ordered MgSe₀.₇₅Te₀.₂₅ (#8), +1% axial strain along [010] at fixed cross-section by LMBJ → calculated smallest direct gap 3.231 eV